Calculated properties

compound & case & method & remark & energy of the transition state less that on the clean surface, both relative to the gas [eV] \\
\hline
the reaction Ru(acac)2(CO)2* + O* → Ru(acac)(CO)2* + CH3C(O)2CHC(CH3)O* on Ru(0001) precovered with 5.0 O per nm² & 1.59 nm² cell, acac: acetylacetonate & r2SCAN+rVV10//rev-vdW-DF2 & the same calculation in rev-vdW-DF2 missed its lab check on clean surfaces' barriers; a lower path, on which other bonds change too, may exist; only an estimate, as no saddle converged; the clean surface's cell may differ in width; the clean surface's value is doubtful & 1.22 \\
the reaction RhCl(PF3)2* → Rh(PF3)2* + Cl* on Rh(211) precovered with 7.9 CH3 per nm² & 1.78 nm² cell & r2SCAN+rVV10//rev-vdW-DF2 & the same calculation in rev-vdW-DF2 missed its lab check on clean surfaces' barriers; the barrier may be too high, as the path starts above the reactants' lowest state; the saddle has no imaginary mode on a rigid slab; the layer rearranges into a higher form than its reference, and a lower one may exist; the search may have missed a lower arrangement of the layer; the slab's lower magnetic state isn't used; the clean surface's value is doubtful & 3.78 \\
reaction Si2Cl6* → 2 SiCl3* on Ni-terminated δ-Ni2Si(100) (axes b < a < c) precovered with 1.9 CH2CHCH2 per nm² & A = 1.05 nm² & r2SCAN+rVV10//rev-vdW-DF2 & the same calculation in rev-vdW-DF2 missed its lab check on clean surfaces' barriers; the barrier may be too high, as the path starts above the reactants' lowest state; the layer rearranges into a higher form than its reference, and a lower one may exist; the clean surface's value is doubtful; it binds differently on the clean surface & 1.91 \\
reaction AlH3(N(CH3)3)* → AlH2(N(CH3)3)* + H* on Al/Rh-terminated RhAl(110) precovered with 15.8 Rh per nm² & A = 1.01 nm² & RPBE//rev-vdW-DF2 & the clean surface's value is doubtful & -0.35 \\
reaction RuCp2* → Ru(Cp)* + (Cp)* on Al-terminated RuAl(100) precovered with 14.9 Al per nm² & A = 1.61 nm² & optB88-vdW//rev-vdW-DF2 & the same calculation in rev-vdW-DF2 missed its lab check on clean surfaces' barriers; the layer is metastable; DFT didn't follow the whole path; it binds differently on the clean surface; the clean surface's value is doubtful & -1.77 \\
reaction Ti(N(CH3)2)3(Cp)* → Ti(CH3NCH2)(N(CH3)2)2(Cp)* + H* on Si-terminated C54-TiSi2(111) precovered with 17.6 Ti per nm² & A = 1.82 nm² & rev-vdW-DF2 & this method missed its lab check on clean surfaces' barriers; the program warned about an electronic state; it binds differently on the clean surface & -3.17 \\
reaction CO* → C* + O* on Si-terminated NbSi2(10-12) precovered with 11.7 O per nm² & A = 1.53 nm² & optB88-vdW//rev-vdW-DF2 & the same calculation in rev-vdW-DF2 missed its lab check on clean surfaces' barriers; the layer has a lower arrangement that the search missed; the surface itself rearranges; may include a further rebuilding of the surface & -0.60 \\
Ru(PF$_{3}$)$_{2}$* → Ru(PF$_{3}$)* + PF$_{3}$* step on a mixed Ru/Si-terminated CsCl-type RuSi(110) slab carrying 14.4 extra Si atoms per nm² & A = 0.97 nm² & RPBE//rev-vdW-DF2 & the barrier may be too high, as the path starts above the reactants' lowest state; the surface itself rearranges; the clean surface was searched harder than the layer; it binds differently on the clean surface; the clean surface's value is doubtful & -0.91 \\
MoH2Cp2* → MoH2(Cp)* + (Cp)* on Mo(110) precovered with 6.8 O per nm² & A = 1.75 nm² & RPBE//rev-vdW-DF2 & the clean surface was searched harder than the layer & 0.91 \\
TaI$_{5}$* + Si* → TaI$_{4}$* + SiI* step on Si-terminated TaSi$_{2}$(10$\bar{1}$2) bearing a Si precoverage of 11.8 atoms per nm² & A = 1.53 nm² & r2SCAN+rVV10//rev-vdW-DF2 & the same calculation in rev-vdW-DF2 missed its lab check on clean surfaces' barriers; the barrier may be too high, as the path starts above the reactants' lowest state; the surface itself rearranges; the clean surface was searched harder than the layer & 0.69 \\
MoOCl$_{4}$* scission to MoOCl$_{3}$* + Cl* on Si-terminated Mo$_{3}$Si (110) precovered by 7.4 Cl nm⁻² & A = 1.35 nm² & r2SCAN+rVV10//rev-vdW-DF2 & the same calculation in rev-vdW-DF2 missed its lab check on clean surfaces' barriers; the layer rearranges into a higher form than its reference, and a lower one may exist; only an estimate, as no saddle converged; it binds differently on the clean surface & 3.60 \\
the reaction Si2Cl6* → 2 SiCl3* on Ni/Si-terminated NiSi(111) precovered with 1.9 acac per nm² & 1.54 nm² cell, acac: acetylacetonate & RPBE//rev-vdW-DF2 & DFT didn't follow the whole path; the clean surface's cell may differ in width; the clean surface's value is doubtful; further bonds break past the saddle; it binds differently on the clean surface & 1.64 \\
reaction Zn(C2H5)2* → Zn(C2H5)* + C2H5* on Ir(111) precovered with 1.9 hfac per nm² & 1.61 nm² cell, hfac: hexafluoroacetylacetonate & r2SCAN+rVV10//rev-vdW-DF2 & the same calculation in rev-vdW-DF2 missed its lab check on clean surfaces' barriers; the clean surface's cell may differ in width; further bonds break past the saddle & -0.14 \\
reaction Mo((CH3)3CN)2(N(CH3)2)2* → Mo((CH3)3CN)(N(CH3)2)2* + (CH3)3CN* on Si-terminated tetragonal MoSi2(112) precovered with 3.6 I per nm² & A = 1.65 nm² & RPBE//rev-vdW-DF2 & the surface itself rearranges; the clean surface was searched harder than the layer; it binds differently on the clean surface; the clean surface's value is doubtful & 2.38 \\
the reaction Si3H8* → SiH3SiH2* + SiH3* on Co/Si-terminated CoSi(100) precovered with 2.6 acac per nm² & 1.56 nm² cell, acac: acetylacetonate & r2SCAN+rVV10//rev-vdW-DF2 & the same calculation in rev-vdW-DF2 missed its lab check on clean surfaces' barriers; the slab's lower magnetic state isn't used; the clean surface's cell may differ in width & 2.68 \\
TiBr$_{4}$* → TiBr$_{3}$* + Br* step on Al-terminated Al$_{3}$Ti(110) at a CH$_{3}$CH(CH$_{2}$)CH$_{3}$ precoverage of 3.6 nm⁻² & A = 1.4 nm² & rev-vdW-DF2 & this method missed its lab check on clean surfaces' barriers; the layer rearranges into a higher form than its reference, and a lower one may exist; it binds differently on the clean surface; the clean surface's value is doubtful & 2.39 \\
reaction H2* → 2 H* on Si-terminated MnP-type RhSi(011) (axes b < a < c) precovered with 8.8 Cl per nm² & A = 1.58 nm² & optB88-vdW//rev-vdW-DF2 & the same calculation in rev-vdW-DF2 missed its lab check on clean surfaces' barriers; it binds differently on the clean surface & -0.19 \\
splitting of H$_{2}$* into 2 H* on Si-terminated tetragonal WSi$_{2}$(112) with Cl precoverage of 9.6 per nm² & A = 1.24 nm² & RPBE//rev-vdW-DF2 & the barrier may be far too high, as the path may not begin at the reactant's lowest pose; the saddle has no imaginary mode on a rigid slab; the surface itself rearranges; counts from the reactant's rearranged layer; the search may have missed a lower arrangement of the layer; may include a further rebuilding of the surface; DFT didn't follow the whole path; it binds differently on the clean surface & 0.20 \\
SiH$_{3}$Cl* scission to SiH$_{3}$* + Cl* on Si-terminated NiSi$_{2}$ (111) precovered by 9.5 Cl nm⁻² & A = 1.15 nm² & r2SCAN+rVV10//rev-vdW-DF2 & the same calculation in rev-vdW-DF2 missed its lab check on clean surfaces' barriers; the surface itself rearranges; the layer rearranges into a higher form than its reference, and a lower one may exist; it binds differently on the clean surface & 2.77 \\
the reaction Si3H8* → SiH3SiH2SiH2* + H* on Si-terminated CoSi2(111) precovered with 0.7 iPr-dad per nm² & 1.49 nm² cell, iPr-dad: 1,4-diisopropyl-1,4-diazabutadiene & optB88-vdW//rev-vdW-DF2 & the same calculation in rev-vdW-DF2 missed its lab check on clean surfaces' barriers; the clean surface's cell may differ in width; the clean surface's value is doubtful & 0.05 \\